Simulation summary

formula	space group	system	theory	remark	result
GaInZnO₄	R3m	K_In, ordered host, 1×10²⁰ defects per cm³ in charge state -2, excluding free-carrier scattering	PBEsol (partly with r2SCAN force constants) + T-matrix and Boltzmann transport	the same calculation in r2SCAN missed its lab check on dopants that give free carriers; the defect's scattering is probably a little low; the real, disordered material conducts heat much less well	lattice thermal conductivity perpendicular to the c axis at 300 K 21.9 W/m-K; lattice thermal conductivity along the c axis at 300 K 15.1 W/m-K
GaSb	-	Znᵢ, N_defect = 1E+20 cm-3, zero defect charge	PBEsol (partly with r2SCAN force constants) + T-matrix and Boltzmann transport	the same calculation in r2SCAN missed its lab check; from a small supercell, whose images affect the defect strongly; the host's gap nearly or wholly closes in this functional	phonon thermal conductivity k_ph at 300 K for a Casimir length of 20 nm 3.16 W/m-K; phonon thermal conductivity k_ph at 300 K for a Casimir length of 100 nm 5.75 W/m-K; phonon thermal conductivity k_ph at 300 K for a Casimir length of 1000 nm 9.75 W/m-K
ZnO	-	vanadium substitutional on zinc, orientation-averaged, defect charge +1, spin moment 2 μ_B, concentration 1·10²⁰ cm⁻³, neglecting scattering by free electrons and holes	r2SCAN + T-matrix and Boltzmann transport	this method missed its lab check on dopants that give free carriers; the defect's scattering is probably a little low; leaves out scattering by the defect's spin or reorientation	phonon thermal conductivity k_ph at 300 K for a Casimir length of 20 nm 10.4 W/m-K; phonon thermal conductivity k_ph at 300 K for a Casimir length of 100 nm 20.4 W/m-K; phonon thermal conductivity k_ph at 300 K for a Casimir length of 1000 nm 33.1 W/m-K
β-SiC	-	Pᵢ, +1 charge state, excluding phonon scattering by free carriers	HSE06 (partly with r2SCAN force constants) + T-matrix and Boltzmann transport	the same calculation in r2SCAN missed its lab check on dopants that give free carriers; the defect's scattering is probably a little low; may not be converged in the phonon mesh; rough, as it's largely extrapolated to long waves; from a small supercell, whose images affect the defect strongly	lattice part of the thermal conductivity at 300 K with 1 × 10²¹ defects per cm³ 71.0 W/m-K
c-BP	-	Ni_B, +1 charge state, excluding phonon scattering by free carriers	r2SCAN + T-matrix and Boltzmann transport	this method missed its lab check on dopants that give free carriers; rough, as its electronic state depends on the k-points	κ_ph (T = 300 K, n_def = 1 × 10¹⁷ cm⁻³) 463 W/m-K; 300 K lattice thermal conductivity at a defect density of 1E18 cm-3 408 W/m-K; lattice thermal conductivity at 300 K for a defect concentration of 1 × 10¹⁹ cm⁻³ 269 W/m-K; phonon thermal conductivity at 300 K and a defect density of 1 × 10²⁰ cm⁻³ 109 W/m-K
ZnTe	-	Sb_Zn, defect charge +1, concentration 1e20 cm⁻³, carrier-phonon scattering not included	r2SCAN + T-matrix and Boltzmann transport	this method missed its lab check on dopants that give free carriers	lattice thermal conductivity at 300 K with defect scattering from the mass difference only 16.3 W/m-K
InP	-	K_In, charge state -2, off-center K, free-carrier scattering neglected, defect concentration 1×10²⁰ cm⁻³	HSE06 (partly with r2SCAN force constants) + T-matrix and Boltzmann transport	the same calculation in r2SCAN missed its lab check on dopants that give free carriers	lattice thermal conductivity at 300 K with defect scattering from the mass difference only 41.6 W/m-K
AlN	-	Coᵢ, orientation-averaged, defect charge +1, spin moment 2 μ_B, concentration 1·10²⁰ cm⁻³, neglecting scattering by free electrons and holes	PBEsol (partly with r2SCAN force constants) + T-matrix and Boltzmann transport	the same calculation in r2SCAN missed its lab check on dopants that give free carriers; the defect's scattering is probably a little low; leaves out scattering by the defect's spin or reorientation	phonon thermal conductivity k_ph at 300 K for a Casimir length of 20 nm 26.9 W/m-K; phonon thermal conductivity k_ph at 300 K for a Casimir length of 100 nm 54.1 W/m-K; phonon thermal conductivity k_ph at 300 K for a Casimir length of 1000 nm 88.9 W/m-K
GaN	-	Re_Ga, orientation-averaged, defect charge +2, spin moment 2 μ_B, concentration 1·10²⁰ cm⁻³, neglecting scattering by free electrons and holes	r2SCAN + T-matrix and Boltzmann transport	this method missed its lab check on dopants that give free carriers; the defect's scattering is probably a little low; leaves out scattering by the defect's spin or reorientation	phonon thermal conductivity k_ph at 300 K for a Casimir length of 20 nm 15.2 W/m-K; phonon thermal conductivity k_ph at 300 K for a Casimir length of 100 nm 29.8 W/m-K; phonon thermal conductivity k_ph at 300 K for a Casimir length of 1000 nm 49.8 W/m-K
AlSb	-	Hᵢ, +1 charge state, excluding phonon scattering by free carriers	PBEsol (partly with r2SCAN force constants) + T-matrix and Boltzmann transport	the same calculation in r2SCAN missed its lab check on dopants that give free carriers; the defect's scattering is probably a little low; rough, as an atom is too loosely held to be harmonic	κ_ph (T = 300 K, n_def = 1 × 10¹⁷ cm⁻³) 40.7 W/m-K; 300 K lattice thermal conductivity at a defect density of 1E18 cm-3 40.2 W/m-K; lattice thermal conductivity at 300 K for a defect concentration of 1 × 10¹⁹ cm⁻³ 36.5 W/m-K; phonon thermal conductivity at 300 K and a defect density of 1 × 10²⁰ cm⁻³ 23.9 W/m-K; lattice part of the thermal conductivity at 300 K with 1 × 10²¹ defects per cm³ 10.1 W/m-K
monoclinic Ga₂O₃	-	Asᵢ, q = +5, without phonon-carrier scattering, orientational average	r2SCAN + T-matrix and Boltzmann transport	this method missed its lab check on dopants that give free carriers; the defect's scattering is probably a little low	κ_ph (T = 300 K, n_def = 1 × 10¹⁷ cm⁻³) 18.7 W/m-K; 300 K lattice thermal conductivity at a defect density of 1E18 cm-3 18.5 W/m-K; lattice thermal conductivity at 300 K for a defect concentration of 1 × 10¹⁹ cm⁻³ 17.1 W/m-K; phonon thermal conductivity at 300 K and a defect density of 1 × 10²⁰ cm⁻³ 11.6 W/m-K; lattice part of the thermal conductivity at 300 K with 1 × 10²¹ defects per cm³ 5.70 W/m-K
BN	F-43m	interstitial Fe, charge -1, 1 unpaired electron, no free-carrier scattering	HSE06 (partly with r2SCAN force constants) + T-matrix and Boltzmann transport	the same calculation in r2SCAN missed its lab check on dopants that give free carriers; the defect's scattering is probably a little low; leaves out scattering by the defect's spin or reorientation; may not be converged in the phonon mesh; rough, as it's largely extrapolated to long waves; from a small supercell, whose images affect the defect strongly	lattice part of the thermal conductivity at 300 K with 1 × 10²¹ defects per cm³ 71.3 W/m-K
InAs	-	La_In, N_defect = 1E+20 cm-3, zero defect charge	HSE06 (partly with r2SCAN force constants) + T-matrix and Boltzmann transport	the same calculation in r2SCAN missed its lab check; from a small supercell, whose images affect the defect strongly	lattice thermal conductivity at 300 K with defect scattering from the mass difference only 26.1 W/m-K; κ_lat at 300 K with the defect modeled as a pure force-constant perturbation 11.5 W/m-K
alpha-Al2O3	R-3c	Bi on Al's site, charge +2, no free-carrier scattering, 1e20 defects/cm³, averaged over directions	r2SCAN + T-matrix and Boltzmann transport	this method missed its lab check on dopants that give free carriers; the defect's scattering is probably a little low; may not be converged in the phonon mesh	phonon thermal conductivity k_ph at 300 K for a Casimir length of 20 nm 10.4 W/m-K; phonon thermal conductivity k_ph at 300 K for a Casimir length of 100 nm 15.2 W/m-K; phonon thermal conductivity k_ph at 300 K for a Casimir length of 1000 nm 20.6 W/m-K
tetragonal rutile SnO₂	-	C_O, defect charge -1, spin moment 1 μ_B, n_def = 1×10²⁰ cm⁻³, scattering by free carriers excluded, direction-averaged	PBEsol (partly with r2SCAN force constants) + T-matrix and Boltzmann transport	the same calculation in r2SCAN missed its lab check on dopants that give free carriers; leaves out scattering by the defect's spin or reorientation	lattice thermal conductivity at 300 K with defect scattering from the mass difference only 38.2 W/m-K
zinc-blende GeSi	-	Rh_Ge, ordered cell, neutral defect with 1 unpaired spin, defect density 1e20 cm⁻³	PBEsol (partly with r2SCAN force constants) + T-matrix and Boltzmann transport	the same calculation in r2SCAN missed its lab check; leaves out scattering by the defect's spin or reorientation; rough, as its electronic state depends on the k-points; the real, disordered material conducts heat much less well	lattice thermal conductivity at 300 K with defect scattering from the mass difference only 88.2 W/m-K; κ_lat at 300 K with the defect modeled as a pure force-constant perturbation 33.4 W/m-K
bixbyite In₂O₃	Ia3̄	La_In, In site with C2 symmetry, charge state +2, free-carrier scattering neglected, defect concentration 1 × 10²⁰ cm⁻³	PBEsol (partly with r2SCAN force constants) + T-matrix and Boltzmann transport	the same calculation in r2SCAN missed its lab check on dopants that give free carriers; the defect's scattering is probably a little low; rough, as an atom is too loosely held to be harmonic	phonon thermal conductivity k_ph at 300 K for a Casimir length of 20 nm 2.84 W/m-K; phonon thermal conductivity k_ph at 300 K for a Casimir length of 100 nm 3.93 W/m-K; phonon thermal conductivity k_ph at 300 K for a Casimir length of 1000 nm 5.60 W/m-K
ZnSe	-	C_Zn, N_defect = 1E+20 cm-3, zero defect charge	r2SCAN + T-matrix and Boltzmann transport	this method missed its lab check	phonon thermal conductivity k_ph at 300 K for a Casimir length of 20 nm 3.23 W/m-K; phonon thermal conductivity k_ph at 300 K for a Casimir length of 100 nm 5.36 W/m-K; phonon thermal conductivity k_ph at 300 K for a Casimir length of 1000 nm 7.75 W/m-K
MgO	-	Re_Mg, defect charge -1, concentration 1e20 cm⁻³, carrier-phonon scattering not included	PBEsol (partly with r2SCAN force constants) + T-matrix and Boltzmann transport	the same calculation in r2SCAN missed its lab check on dopants that give free carriers	lattice thermal conductivity at 300 K with defect scattering from the mass difference only 42.1 W/m-K
C	Fd-3m	Zn on C's site, neutral, 2 unpaired electrons	PBEsol (partly with r2SCAN force constants) + T-matrix and Boltzmann transport	the same calculation in r2SCAN missed its lab check; leaves out scattering by the defect's spin or reorientation; rough, as it's largely extrapolated to long waves; rough, as its spin state depends on the k-points	lattice part of the thermal conductivity at 300 K with 1 × 10²¹ defects per cm³ 46.8 W/m-K
InN	-	Si_In, q = +1, without phonon-carrier scattering, orientational average	PBEsol (partly with r2SCAN force constants) + T-matrix and Boltzmann transport	the same calculation in r2SCAN missed its lab check on dopants that give free carriers; the defect's scattering is probably a little low; the host's gap nearly or wholly closes in this functional	κ_ph (T = 300 K, n_def = 1 × 10¹⁷ cm⁻³) 112 W/m-K; 300 K lattice thermal conductivity at a defect density of 1E18 cm-3 110 W/m-K; lattice thermal conductivity at 300 K for a defect concentration of 1 × 10¹⁹ cm⁻³ 96.1 W/m-K; phonon thermal conductivity at 300 K and a defect density of 1 × 10²⁰ cm⁻³ 58.4 W/m-K; lattice part of the thermal conductivity at 300 K with 1 × 10²¹ defects per cm³ 22.0 W/m-K
beta-Si₃N₄	-	Pb_Si, neutral defect, directionally averaged	r2SCAN + T-matrix and Boltzmann transport	this method missed its lab check; this method makes the pure crystal's conductivity far too high	κ_ph (T = 300 K, n_def = 1 × 10¹⁷ cm⁻³) 203 W/m-K; 300 K lattice thermal conductivity at a defect density of 1E18 cm-3 188 W/m-K; lattice thermal conductivity at 300 K for a defect concentration of 1 × 10¹⁹ cm⁻³ 135 W/m-K; phonon thermal conductivity at 300 K and a defect density of 1 × 10²⁰ cm⁻³ 53.0 W/m-K